Computed values

## NbN (space group P6̄m2), solute Ti atoms, chemical-potential range limited by precipitation of the pure elements or by vacancies forming spontaneously, without other compounds as competing phases
PBEsol on r2SCAN geometries results
remark: the same calculation in r2SCAN missed its lab check
activation energy for Nb-vacancy-mediated diffusion at equilibrium under Nb-rich conditions, referenced to the most stable site: 6.57 eV
Q (V_Nb mechanism, equilibrium, N-rich, from the most stable site): 3.91 eV